## vanadium chromium silicide (V2Cr3Si3) (Ibam)
r2SCAN meta-GGA results
net magnetic moment μ: 0.0 μB per atom

## Na2MnP5O15 (P21/m)
r²SCAN+U results
net magnetic moment μ: 0.0 μB per atom

## tantalum tungsten selenide (TaWSe4) (Pm)
r²SCAN+rVV10 results
net magnetic moment μ: 0.0 μB per atom

## CoTi2O5 (Cmcm)
r²SCAN+U results
net magnetic moment μ: 0.0 μB per atom

## cesium vanadium chloride (Cs6VCl8) (Fm-3m)
r²SCAN+U+rVV10 results
net magnetic moment μ: 0.2 μB per atom

## zinc indium selenide (Zn4InSe5) (R3m)
r²SCAN+rVV10 results
net magnetic moment μ: 0.0 μB per atom

## calcium nickel oxide (CaNi4O6) (Cmcm)
r²SCAN+U results
net magnetic moment μ: 0.5 μB per atom

## intermetallic La4ZnSn3 (Pmm2)
r2SCAN meta-GGA results
net magnetic moment μ: 0.0 μB per atom

## lanthanum zirconium telluride (LaZrTe3) (C2/m)
r²SCAN+rVV10 results
net magnetic moment μ: 0.0 μB per atom

## sodium chromium zirconium sulfide (Na3Cr2ZrS6) (C2/m)
r2SCAN meta-GGA results
net magnetic moment μ: 0.0 μB per atom

## Sr2N2Cl (C2/c)
r2SCAN meta-GGA results
net magnetic moment μ: 0.0 μB per atom

## potassium manganese fluoride (K4MnF6) (R-3c)
r²SCAN+U results
net magnetic moment μ: 0.5 μB per atom